Computed values

When Cu2(PO4)(OH) (P21/c) is calculated with DFT-r2SCAN, the hole mass (at 18° from the normal to the bc plane) is 4.3 m_e, the hole mass (along b) is 8.1 m_e and the hole mass (at 18° from c) is 12 m_e.